Calculated properties

silica in P6₃22, -1.5% biaxial strain parallel to (11-20); r2SCAN meta-GGA; average electron effective mass 0.55 m_e; vs measured: SiO2 (amorphous): electron mass 0.5 m_e (film, tunnelling effective mass, thermally grown thin oxide, Fowler-Nordheim tunnelling)
rock-salt cesium fluoride in Fm-3m; DFT-LDA; average electron effective mass 0.39 m_e
KYS₂ in R-3m, uniaxially strained by +1.5% along [11-20], zero transverse strain; LAK (remark: doubtful); average electron effective mass 0.60 m_e
Cd₄HgTe₅ in R3m; revPBE (remark: doubtful: the gap is so narrow that the bands may be inverted); average electron effective mass 0.03 m_e